Calculated properties

* BeCdMg$_2$S$_4$ (Cm): GGA-PBEsol mean distance d$_{avg}$ of the 4 nearest atoms from the Be site 2.192 Å